First-principles data

At the r²SCAN level, V substituting for Si at an a-type threading edge dislocation (TED) in hexagonal SiC [P6₃mc, hexagonal] (4H polytype, b = 1/3⟨11-20⟩, line direction [0001], slip plane (11̄00), lowest-energy core found, defect spacing 10.1 Å along the line) (remark: an electronic state is unsure) shows a distance from V to its nearest atom (at the core, charge -1) of 1.86 Å, a Löwdin charge of V (at the core, charge -1) of 0.99 e, a Hirshfeld moment of V (at the core, charge -1) of 1.40 μB, a distance of its best site from the core's centre (charge -1) of 0.8 Å and an excess Voronoi volume of its best site in the clean core (charge -1) of 36.3 %.